Computed values

Crystal & Space group & Case & Theory & Remark & Li 1s XPS chemical shift vs. interstitial Li (q = +1) [eV] & Initial-state contribution to the Li 1s core-level shift relative to interstitial Li in charge state +1 [eV] & Core-hole screening contribution to the Li 1s binding-energy shift with respect to the lithium interstitial with charge +1 [eV] \\
\hline
α-quartz SiO2 & P3221 & Ga on Si's site next to interstitial Li, charge 0, atom: Li with 4 O at 1.91 to 2.00 Å and 1 Si at 2.61 Å, part of the defect & r2SCAN ΔSCF & such values missed their lab check, which had only other elements & -1.61 & -1.54 & -0.07 \\